First-principles data

At the DFT-r2SCAN level, monoclinic Hf₃TiNb₂N₆ (space group C2/m) shows a DOS near E_F (about ±0.4 eV) of 0.342 states/eV per atom. According to B3LYP, FeSi-type OsSi (+2% (111) biaxial strain) has a calculated minimum direct energy gap of 1.569 eV. When unstrained OsSi (P213) is measured, the band gap is 0.34 eV (direct). According to DFT-PBEsol, orthorhombic SnHgSeTe (space group Pmm2) has a minimum optical phonon frequency ω_min at the Γ point (imaginary modes negative) of 31.90 cm^-1. At the DFT-PBE level, rhombohedral Mg₂CdZn₅Se₈ (space group R3m) shows a CBM effective mass of 0.10 m_0. At the GFN1-xTB (tight binding) level, hcp Ru (space group P6₃/mmc) (-0.8% (101̄0) biaxial strain) (remark: without LO-TO splitting) shows a highest-frequency Γ mode without LO–TO splitting of 217 cm^-1. According to DFT-r2SCAN, tetragonal Fe₂Pt₃Pd₃ (space group P4mm) (fixed Fe₂Pt₃Ni₃ cell) has a DOS near E_F (about ±0.2 eV) of 0.717 states/eV per atom, a spin polarisation near the Fermi level of -35.34 % and a highest spin moment of any atom of 3.330 Bohr magnetons. According to DFT-r2SCAN, a 2D form of MoTaSe₄ has a workfunction of 5.58 eV. At the DFT-PBE level, CoNiSi2 (space group Pmm2) shows a magnetic moment per atom of 0.08 μB per atom.